Computed values

formula; symmetry; case; theory; result
LiNaO6Ta2; #146; -4.5% axial strain along [11-20] at fixed cross-section; HSE06@PBE; calculated smallest valence-to-conduction band gap at the same k-point 5.279 eV
S5TaV; #107; at 4 GPa; r2SCAN meta-GGA; volume per atom 29.2 A^3/atom